Crystal	System	Functional	Remark	Result
adsorbate-free Si(111) 2×2 reconstruction with adatoms and rest atoms	etch step CHF3(g) → CF2 (on 2 Si) + F (on 1 Si) + H (on 1 Si), with the surface's Si-Si parted (CHF3 breaking its C-F bond), simulation cell with a 1.54 nm² cross-section parallel to the surface	transition-state theory on r2SCAN+rVV10	not checked against measurements	log10 of the rate of passing over the activation barrier in s⁻¹ per available site, gas reactant at 1 Torr, 25 °C -9.2; log10 of the rate of passing over the activation barrier in s⁻¹ per available site, gas reactant at 1 Torr, 250 °C -4.4; log10 of the rate of passing over the activation barrier in s⁻¹ per available site, gas reactant at 1 Torr, 600 °C -1.5; log10 of the rate coefficient in s⁻¹ for crossing the activation barrier from the adsorbed state, 25 °C -3.3; log10 of the rate coefficient in s⁻¹ for crossing the activation barrier from the adsorbed state, 250 °C 3.1; log10 of the rate coefficient in s⁻¹ for crossing the activation barrier from the adsorbed state, 600 °C 6.6
α-cristobalite SiO2(101) with a single-silanol density of 4.9 nm⁻²	reaction O-Si(OMe)3* + H2O → O-Si(OH)(OMe)2* + MeOH (co-reactant's ligand exchange; following O-H* + Si(OMe)4 → O-Si(OMe)3* + MeOH; the grafted Si is bonded to one O of the surface), calculated in a cell of 1.63 square nanometers	transition-state theory on HSE06-D3(BJ)//r2SCAN+rVV10 with a ωB97M-V cluster correction	r2SCAN+rVV10 missed its lab check on barriers; a higher saddle may lie on the way	log10 of the pseudo-first-order rate constant (s⁻¹) for reaction of a free site with the gas at 1 Torr and 100 °C -8.3; log10 of the pseudo-first-order rate constant (s⁻¹) for reaction of a free site with the gas at 1 Torr and 200 °C -6.6; log10 of the pseudo-first-order rate constant (s⁻¹) for reaction of a free site with the gas at 1 Torr and 300 °C -5.5; log10 of the pseudo-first-order rate constant (s⁻¹) for reaction of a free site with the gas at 1 Torr and 400 °C -4.7; log10(k_f/s⁻¹) at 100 °C starting from the adsorbed pre-reaction complex -6.7; log10(k_f/s⁻¹) at 200 °C starting from the adsorbed pre-reaction complex -3.1